Simulation summary

## SrAgPtSi2 (I-4m2)
HSE06 results
single-crystal elastic constant C33: 169.9 GPa
single-crystal elastic constant C44: 59.01 GPa
isotropic Poisson ratio (VRH): 0.292
longitudinal sound speed in the polycrystalline material: 4.628 km/s
polycrystalline transverse sound velocity: 2.506 km/s
Debye temperature from elastic constants: 311.7 K

## tetragonal Al$_{2}$CuSe$_{4}$ (I$\bar{4}$2m, tetragonal)
PBEsol results
single-crystal elastic constant C33: 63.64 GPa
single-crystal elastic constant C44: 26.32 GPa
isotropic Poisson ratio (VRH): 0.301

## hexagonal PdSrSb (P6$_{3}$/mmc, hexagonal)
PBEsol results
single-crystal elastic constant C33: 64.07 GPa
single-crystal elastic constant C44: 24.82 GPa
Drude plasma energy ħω_p averaged over directions: 4.466 eV
intraband plasma frequency ω$_{p}$ (E ∥ ab): 5.332 eV
ω$_{p}$ ∥ c: 1.724 eV
direction-averaged ρλ: 15.36 10⁻¹⁶ Ω m²

## tetragonal ZnCuTi$_{4}$ (P4/mmm, tetragonal)
HSE06 results
single-crystal elastic constant C33: 164.1 GPa
single-crystal elastic constant C44: 122.1 GPa
isotropic Poisson ratio (VRH): 0.256
longitudinal sound speed in the polycrystalline material: 6.339 km/s
polycrystalline transverse sound velocity: 3.630 km/s
Debye temperature from elastic constants: 479.2 K